Calculated properties

Q: What does r2SCAN+D3(BJ) give for the (100) surface of La3Ir (space group Pnma) (3.7 Å film)?
A: The density of states N(E) averaged over approximately EF ± 0.2 eV is 1.483 states/eV per atom.

Task: estimate the PBEsol result for Sr₂Zn₂GeSn(112̄0) (space group #187) (6.7 Å slab).
Answer: density of states N(E) averaged over approximately EF ± 0.2 eV 0.609 states/eV per atom

Q: What does r2SCAN give for Ta₂Nb₂CrN₅(110) (space group #107) (4.3 Å slab) (remark: not the ground state)?
A: The density of states N(E) averaged over approximately EF ± 0.2 eV is 0.467 states/eV per atom, the spin polarization P close to the Fermi level is 8.15 % and the maximum local spin moment is 2.885 μ_B.

Task: estimate the LDA result for V₂CrCo (space group #123).
Answer: density of states N(E) averaged over approximately EF ± 0.2 eV 1.038 states/eV per atom, mean Fermi velocity ⟨vF⟩ 2.201 10⁵ m/s, spin polarization P close to the Fermi level 31.41 % and maximum local spin moment 0.772 μ_B